Calculated properties

HfF4 (100), ligand transfer F* + TiCl4 → Cl* + TiFCl3, which hands Cl to a top Hf atom (originally bonded to 6 F; already with 2 Cl in place of as many F), 1.52 nm^2 surface supercell | r2SCAN+rVV10 (remark: other bonds change too; the saddle may be that of another motion) | zero-point correction to the activation barrier from the adsorbed state 0.00 eV | ΔZPE of the transition state relative to the separated reactants 0.04 eV
hydroxylated α-cristobalite SiO2(101) (single silanols, 4.9 OH/nm²), reaction O-SiHCl2* + H2O2 → O-SiHCl(OOH)* + HCl (co-reactant's ligand exchange; following O-H* + SiHCl3 → O-SiHCl2* + HCl; the grafted Si is bonded to one O of the surface), slab area 1.63 nm² per cell | r2SCAN+rVV10 | zero-point energy correction to the activation barrier from the adsorbed state -0.06 eV | ΔZPE (separated reactants → transition state) 0.02 eV | ΔZPE of adsorption prior to reaction 0.08 eV | reaction zero-point energy change ΔZPE (infinitely separated reactants to infinitely separated products) -0.06 eV
β-Si3N4(10-10) with a mixed termination of 4.5 NH2 nm⁻² and 4.5 NH nm⁻², etch step (*N)SiF3 + HF(g) → *NH + SiF4(g) (HF breaking the last Si-N back bond, with a neighbouring group of the surface as the proton's relay; once the site has reacted with 2 HF; the site also has a dative bond to *NH2), supercell cross-section 1.32 nm² | r2SCAN+rVV10 | ZPE correction to the activation energy from the adsorbed state -0.11 eV | ΔZPE (separated reactants → TS) -0.05 eV | zero-point vibrational energy (ZPVE) correction to the pre-reaction adsorption energy 0.06 eV | ZPVE term in ΔE_r (sep. reactants → sep. products) 0.05 eV
OH-terminated amorphous Al2O3 (7.2 OH/nm²), reaction O-H* + Si2Cl6 → O-Si(SiCl3)Cl2* + HCl (first ligand exchange; SiCl3 = trichlorosilyl), periodic surface cell, 1.11 nm² | r2SCAN+rVV10 (remark: one patch of a glass that a learned potential made; other bonds change too) | zero-point energy correction to the activation energy from the adsorbed state -0.08 eV | ZPE(TS) − ZPE(separated reactants) -0.02 eV | zero-point vibrational energy (ZPVE) correction to the adsorption energy of the reactant before it reacts 0.06 eV | change in the reaction energy on including ZPE, for separated reactants going to separated products -0.09 eV
(2×1)-reconstructed Ge(100) surface with each dimer atom capped by a single F, etch step (*Ge)2(*GeF)GeF + H2O(g) + H2O(g) → (*Ge)2(*GeF)Ge(OH) + HF(g) + H2O(g) (H2O replacing F, with a second H2O as the proton's relay), supercell cross-section 1.28 nm² | r2SCAN+rVV10 | ZPE correction to the activation energy from the adsorbed state -0.04 eV | ΔZPE (separated reactants → TS) 0.16 eV | zero-point energy correction to the co-adsorption energy of the two reactant molecules 0.21 eV | ZPVE term in ΔE_r (sep. reactants → sep. products) -0.03 eV
MgF2 (110), ligand transfer F* + SnCl4 → Cl* + SnFCl3, which hands Cl to a top Mg atom (originally bonded to 5 F), 1.58 nm^2 surface supercell | r2SCAN+rVV10 (remark: the saddle may be that of another motion) | zero-point correction to the activation barrier from the adsorbed state 0.00 eV | ΔZPE of the transition state relative to the separated reactants 0.03 eV
Si0.5Ge0.5(100)-(2×1), with one F on each dimer atom, etch step F(g) → F (on the site's own Si), with the surface's Si-Si parted (the first reaction of F• near the Si-Ge dimer bond of (*GeF)(*Si)2SiF), Si site with starting neighbours F 1.59 Å, Si 2.35 Å, Si 2.36 Å, Ge 2.47 Å, cell area 1.22 nm² | r2SCAN+rVV10 (remark: its electronic state is in doubt; one random arrangement of the alloy; the etchant has already bound at the start; the saddle may be that of another motion) | zero-point correction to the activation barrier (from an intermediate) -0.03 eV | ΔZPE of the transition state relative to the separated reactants 0.02 eV
bare monoclinic HfO2(-111), reaction AlCl3 → AlCl2* + Cl* (dissociative adsorption), 1.31 nm² cell | r2SCAN+rVV10 (remark: the saddle covers only a later part of the step) | zero-point energy correction to the activation barrier from the adsorbed state 0.00 eV | ΔZPE (separated reactants → transition state) 0.04 eV
2×1-reconstructed Si(001) with all other surface sites terminated by H, reaction Si(SiH3)4(g) → Si(SiH3)3* + SiH3* (dissociative adsorption) at the two atoms of one dimer (bare Si and bare Si), slab area 2.36 nm² per cell | r2SCAN+rVV10 | zero-point energy correction to the activation barrier from the adsorbed state -0.03 eV | ΔZPE (separated reactants → transition state) -0.02 eV | ΔZPE of adsorption prior to reaction 0.00 eV | ZPVE correction to the reaction energy from separated reactants to the product 0.02 eV
bare wurtzite ZnO(10-10), ligand transfer O* + BF3 → O-BF2* + F*, which hands F to a top Zn atom (originally bonded to 3 O), 1.34 nm² cell | r2SCAN+rVV10 | zero-point correction to the activation barrier from the adsorbed state -0.03 eV
diamond(100)(2×1) with each dimer atom capped by one F, etch step (*C)2(*CF)CF + F(g) → (*C)(*CF)CF2 + *C• (F• breaking the C-C back bond), 1.01 nm^2 surface supercell | r2SCAN+rVV10 | zero-point correction to the activation barrier from the adsorbed state -0.02 eV | ΔZPE of the transition state relative to the separated reactants -0.02 eV | ΔZPE_ads (before reaction) 0.01 eV | ZPVE correction to ΔE_rxn (product relative to separated reactants) 0.06 eV
clean InN(0001)-2×2 with In adatoms, reaction N2H4(g) → N2H3* + H* (dissociative adsorption; N2H3 goes to the In rest atom and H to the In adatom) at an adatom and the nearest rest atom (bare In and bare In), 1.30 nm² cell | r2SCAN+rVV10 (remark: a structure isn't fully relaxed; its electronic state is in doubt; the surface has already gained unpaired spins) | zero-point energy correction to the activation energy from the adsorbed state -0.24 eV | zero-point vibrational energy (ZPVE) correction to the adsorption energy of the reactant before it reacts 0.09 eV